First-principles data

1. HfSeTe in Pm, No. 6, nanosheet, 1 monolayer: HSE06+D3(BJ) (remark: doubtful: it includes the strain energy of another functional's geometry) ΔE$_f$ -1.1 eV atom⁻¹
2. Ge$_2$NiTa$_3$Zr$_3$ in P-62m, No. 189: DFT (LDA) (remark: doubtful: it includes the strain energy of another functional's geometry) ΔE$_f$ -0.4 eV atom⁻¹
3. B$_4$Co$_3$Ni in Cm, No. 8: RPA@r2SCAN ΔE$_f$ -0.2 eV atom⁻¹
4. Hf$_2$N$_8$Sc$_3$Ti$_3$ in C2/m, No. 12: DFT-r2SCAN ΔE$_f$ -2.1 eV atom⁻¹
5. YNi2Al2 in I4/mmm: PET-OMat-S (machine-learned potential) ΔE$_f$ -0.6 eV atom⁻¹
6. As$_2$SSe$_3$Sr in P1, No. 1: DFT-r2SCAN ΔE$_f$ -0.7 eV atom⁻¹
7. Ca$_5$Mg in P4/mmm, No. 123: DFT-r2SCAN ΔE$_f$ 0.0 eV atom⁻¹
8. Ag$_8$BaSrZn$_2$ in P-6m2, No. 187: DFT-PBEsol ΔE$_f$ -0.2 eV atom⁻¹
9. Hf2TiRu6Fe3C3 in C2/m: DFT-PBEsol ΔE$_f$ -0.3 eV atom⁻¹
10. Cd$_2$Hg$_4$STe$_6$Zn in Cm, No. 8: DFT-HSE06 ΔE$_f$ -0.4 eV atom⁻¹
11. PtSiY$_2$ in Amm2, No. 38: r2SCAN+SOC ΔE$_f$ -1.1 eV atom⁻¹
12. Cd$_3$MgS$_6$Zn$_2$ in P31m, No. 157: DFT-HSE06 ΔE$_f$ -1.0 eV atom⁻¹
13. BeN$_2$OSr$_3$ in P4/mmm, No. 123: r2SCAN+rVV10 ΔE$_f$ -1.6 eV atom⁻¹
14. I$_3$InSn in R-3, No. 148: DFT (LDA) (remark: doubtful: it includes the strain energy of another functional's geometry) ΔE$_f$ -0.7 eV atom⁻¹
15. Ti4HfGe3 in I4/mcm: DFT-PBEsol ΔE$_f$ -0.7 eV atom⁻¹
16. Hf$_3$S$_2$SeTe$_3$ in P31m, No. 157: r2SCAN+rVV10 (remark: doubtful: it includes the strain energy of another functional's geometry) ΔE$_f$ -1.4 eV atom⁻¹